Calculated properties

B3LYP-D4/C-PCM predicts that the first transition state in the aqueous cleavage of the Si-O bond of Si(NHSiH3)(OSiH3)(OH)-OSiH3 (a cluster model of silicon oxynitride) by OH⁻ (3 further explicit waters, etchant at 1 mol/L, associative path; at this point: Si-O forms and H transfer) has a length of the Si–O bond to the leaving group of 1.667 angstrom, an unsigned wavenumber of the imaginary mode of 135 1/cm, a bond-forming Si–O distance of 2.520 angstrom and an angle θ between the incipient bond and the bond to the leaving group (LG) of 175 deg.
B3LYP-D4/C-PCM gives the first reaction intermediate formed when the HF$_2$⁻ ion cleaves the Si-O bond of SiF$_3$-OSi(OH)$_3$ (a model cluster for SiO$_2$) in aqueous solution (3 further explicit waters, etchant at 1 mol/L, associative path; at this point: adduct) a length of the Si–O bond to the leaving group of 1.637 angstrom.
B3LYP-D4/C-PCM predicts that the first transition state in the aqueous cleavage of the Si-O bond of Si(OSiH3)3-OH (a cluster model of SiO2) by H2O2 (keeping its O-O bond) (3 further explicit waters, etchant at 1 mol/L, associative path; at this point: Si-O forms and 3 H transfers) has a length of the Si–O bond to the leaving group of 1.680 angstrom, an unsigned wavenumber of the imaginary mode of 557 1/cm, a bond-forming Si–O distance of 1.851 angstrom and an angle θ between the incipient bond and the bond to the leaving group (LG) of 90 deg.
B3LYP-D4/C-PCM predicts that the third intermediate in the aqueous cleavage of the Si-O bond of Si(OH)F2-OSiH3 (a cluster model of SiO2) by water (helped by H3PO4) (3 further explicit waters, etchant at 1 mol/L, associative path; at this point: adduct) has a length of the Si–O bond to the leaving group of 1.916 angstrom.
B3LYP-D4/C-PCM gives the third transition state in the aqueous cleavage of the Si-O bond of Si(OSiH3)(OH)2-OSiH3 (a cluster model of SiO2) by HF with acetic acid (3 further explicit waters, etchant at 1 mol/L, its parts already together, associative path; at this point: Si-O breaks) a length of the Si–O bond to the leaving group of 2.265 angstrom and an unsigned wavenumber of the imaginary mode of 124 1/cm.
B3LYP-D4/C-PCM predicts that the second transition state for hydrolysis of the Si–O bond in the SiO$_2$ cluster model Si(OH)$_3$-OSiH$_3$ in water (no further explicit waters, etchant at 1 mol/L, associative path; at this point: Si-O breaks and H transfer) has a length of the Si–O bond to the leaving group of 1.966 angstrom and an unsigned wavenumber of the imaginary mode of 1239 1/cm.
B3LYP-D4/C-PCM predicts that the first transition state in the aqueous cleavage of the Si-O bond of Si(OH)3-OHf(OH)3 (a cluster model of a silicate of Hf) by HF2⁻ (3 further explicit waters, etchant at 1 mol/L, associative path; at this point: Si-F forms and H transfer) has a length of the Si–O bond to the leaving group of 1.643 angstrom, an unsigned wavenumber of the imaginary mode of 170 1/cm, a bond-forming Si–F distance of 2.123 angstrom and an angle θ between the incipient bond and the bond to the leaving group (LG) of 86 deg.
ωB97X-D3(BJ) gives an intermediate of the gas-phase reaction Al(CH3CH(CH3)O)(CH3)2 + cyclo[OSiH2OSiH2OSiH2] → Al(OSiH2OSiH2OSiH2OCH(CH3)2)(CH3)2 (singlet, with both the old and the new bonds; second reactant: a molecular model of a siloxane ring of three Si; surface modeled: silica) a Si–O distance (bond formed in the reaction) of 1.92 angstrom and a Mayer bond order of the Si–O bond formed in the reaction of 0.54.
ωB97X-D3(BJ) gives gaseous Si(OMe)(OEt)⁺ (doublet, cation of: ethoxo(methoxo)silicon) a Si–O distance (center to ligand) of 1.569 angstrom and a θ(O–Si–O) of 117 deg.
B3LYP-D4/C-PCM predicts that TS1 of Si(OSiH$_3$)(OH)$_2$-OSiH$_3$ + H2O (Si–O scission, H$_2$SO$_4$-assisted, aqueous, SiO$_2$ cluster model) (3 further explicit waters, etchant at 1 mol/L, its parts already together, associative path; at this point: Si-O forms) has a length of the Si–O bond to the leaving group of 1.692 angstrom, an unsigned wavenumber of the imaginary mode of 118 1/cm, a bond-forming Si–O distance of 2.273 angstrom and an angle θ between the incipient bond and the bond to the leaving group (LG) of 179 deg.
B3LYP-D4/C-PCM predicts that the first transition state in the aqueous cleavage of the Si-O bond of Si(CH3)3-OSiH3 (a cluster model of a low-k organosilicate) by HF (3 further explicit waters, etchant at 1 mol/L, associative path; at this point: Si-F forms and 2 H transfers) has a length of the Si–O bond to the leaving group of 1.821 angstrom, an unsigned wavenumber of the imaginary mode of 152 1/cm, a bond-forming Si–F distance of 2.046 angstrom and an angle θ between the incipient bond and the bond to the leaving group (LG) of 171 deg.
B3LYP-D4/C-PCM gives the second transition state in the aqueous cleavage of the Si-O bond of Si(OH)2-O in the ring Si(OH)2O(Si(OH)2O)3 (a cluster model of SiO2) by HF2⁻ (3 further explicit waters, etchant at 1 mol/L, associative path; at this point: H transfer) a length of the Si–O bond to the leaving group of 1.653 angstrom and an unsigned wavenumber of the imaginary mode of 86 1/cm.